With PBE, we obtain for Na₂LiSc₃S₆ (P2/m) a lattice constant a of 6.399 Å, a lattice constant b of 3.806 Å and a lattice constant c of 9.192 Å. With PBEsol, we obtain for ordered In₀.₅Ga₀.₅Sb (P3m1) a bulk modulus of 46 GPa. With PET-MAD-S 1.6 (machine-learned potential), we obtain for a (001)-oriented δ′-Ti₂N surface (4.4 Å thick film) a surface energy of 1.92 J/m2. With PBE, we obtain for V_As× in ordered SnAs₀.₇₅P₀.₂₅ (Pm3̄m) (32-atom supercell, elemental reference states) a formation energy of 0.90 eV.